Formula  Symmetry  Functional  Nearest neighbours (Ir–Br) [Å]  Nearest neighbours (Tl–Br) [Å]  Nearest neighbours (Cs–Br) [Å]
cubic Cs$_2$TlIrBr$_6$  Fm$\bar{3}$m  r2SCAN+rVV10  2.50  3.05  3.93